DFT results

CdHgCl$_{2}$Br$_{2}$ (space group Pm, no. 6) by r²SCAN (remark: doubtful: it includes the strain energy of another functional's geometry) → relative energy vs. the P21/m ordering with 0% heteroatomic pairs 0.406 meV/atom